Computed values

- Zr2Nb6Mn9Si2 in No. 187: r²SCAN volume per atom 15.3 Å³/atom
- CuZn2O3 in No. 115: r²SCAN formation energy from the elements -1.30 eV per atom
- Ag2IrWO6 in No. 2: r²SCAN density 8.35 g/cc, energy relative to the most stable decomposition products 51 meV/atom, cohesion energy 5.01 eV per atom, total DOS at the Fermi energy 0.16 per eV per atom
- CuGaAs2Se2 in No. 8, (100) surface plane: r²SCAN (remark: may be polar) surface energy per unit area 0.30 J/m2
- BaB2C4 in No. 40: r²SCAN G-modulus 65 GPa, E 166 GPa
- Li6SbOF in No. 216: r2SCAN+rVV10 volume per atom 14.8 Å³/atom
- Au2WSiTe5 in P-1: r2SCAN+rVV10 formation energy from the elements 0.02 eV per atom
- MgCr2Si2 in No. 139: r²SCAN compression modulus 84 GPa
- Ba3CS in No. 160: r²SCAN (remark: the magnetic order is undecided) net magnetization 0.00 Bohr magnetons per atom
- TaGaC in No. 156: r²SCAN density 11.03 g/cc, cohesion energy 6.41 eV per atom, total DOS at the Fermi energy 0.217 per eV per atom
- lithium iron fluorosulfate in No. 15, element: Li: PBEsol+U+V (each end's U and V by linear response) average open-circuit voltage (OCV) for full lithium removal at the PBEsol+U+V level 4.18 V
- Li5AsH2 in No. 65: r2SCAN+rVV10 density 1.98 g/cc, energy relative to the most stable decomposition products 54 meV/atom, cohesion energy 2.57 eV per atom